CrHfP (space group P-62m, No. 189) / PET-OMat-S (machine-learned potential) / volume per atom: 14.3 A^3/atom